Simulation summary

Ba2Pd2SeS3 in Pm by DFT-r2SCAN → mean separation ⟨d⟩ between sulfur and its 2 closest neighbors 2.370 Å, mean separation ⟨d⟩ between selenium and its 2 closest neighbors 2.494 Å
CdBe2Se2S in Cc by DFT-HSE06 → mean separation ⟨d⟩ between sulfur and its 2 closest neighbors 2.135 Å, mean separation ⟨d⟩ between selenium and its 2 closest neighbors 2.242 Å
SnGe2SiSe7S in P1 by DFT-HSE06 → mean separation ⟨d⟩ between sulfur and its 2 closest neighbors 2.279 Å
orthorhombic In2Ga2SeS3 in No. 42 by DFT-r2SCAN → mean separation ⟨d⟩ between sulfur and its 2 closest neighbors 2.300 Å
orthorhombic Ca2Ti2SO5 in No. 42 by DFT-HSE06 → mean separation ⟨d⟩ between sulfur and its 2 closest neighbors 2.512 Å